Computed values

* a-Al₂O₃ with an OH site density of 7.2 sites/nm², reaction C6H5S* + H* → PhSH at a full inhibitor layer of benzenethiol (bound by PhSH + OH* → C6H5S* + H2O; 2.7 per nm²), slab cell with a surface area of 1.11 nm²: transition-state theory on ωB97M-V//r²SCAN+rVV10 (remark: r2SCAN+rVV10 missed its lab check on layers' densities and losses; one patch of a glass that a learned potential made; the reference surface relaxed to a lower form; the slab has a lower form) kB T² d ln k_fwd/dT at 250 °C 0.32 eV, log10(kf/s⁻¹) at 250 °C 10.1, log10(k_rev/s⁻¹) at 250 °C 7.1
* amorphous SiO2 with 4.1 OH per nm², reaction C6H15OSi* + H* → C6H16OSi at a full inhibitor layer of (tert-butyl)(dimethylamino)dimethylsilane (bound by SiMe2(tBu)(NMe2) + H* → SiC6H15* + C2H7N; 2.1 per nm²), 1.45 nm² cell: transition-state theory on HSE06-D3(BJ)//r²SCAN+rVV10 (remark: r2SCAN+rVV10 missed its lab check on layers' densities and losses; one patch of a glass that a learned potential made; the products lie above the transition state; the slab has a lower form) kB T² d ln k_fwd/dT at 250 °C 1.37 eV, log10(kf/s⁻¹) at 250 °C -0.3
* a-HfO₂ with an OH site density of 6.7 sites/nm², reaction C5HF6O2* + H* → Hhfac at a full inhibitor layer of hexafluoroacetylacetone (enol) (bound by Hhfac + OH* → C5HO2F6* + H2O; 2.5 per nm²), slab cell with a surface area of 1.19 nm²: transition-state theory on rev-vdW-DF2//r²SCAN+rVV10 (remark: r2SCAN+rVV10 missed its lab check on layers' densities and losses; one patch of a glass that a learned potential made) kB T² d ln k_fwd/dT at 250 °C 1.57 eV, log10(kf/s⁻¹) at 250 °C -1.7, log10(k_rev/s⁻¹) at 250 °C 12.7
* a-TiO₂ with an OH site density of 4.1 sites/nm², reaction C6H6N* + H* → aniline at a full inhibitor layer of aniline (bound by aniline + OH* → C6H6N* + H2O; 2.7 per nm²), slab cell with a surface area of 1.46 nm²: transition-state theory on HSE06-D3(BJ)//r²SCAN+rVV10 (remark: r2SCAN+rVV10 missed its lab check on layers' densities and losses; one patch of a glass that a learned potential made) kB T² d ln k_fwd/dT at 250 °C 0.51 eV, log10(kf/s⁻¹) at 250 °C 7.7, log10(k_rev/s⁻¹) at 250 °C 5.4, −kB d ln k_des/d(1/T) of the gaseous product at 250 °C 1.49 eV, decadic logarithm of the rate constant for release of the gaseous product from the surface in s⁻¹ at 250 °C 3.8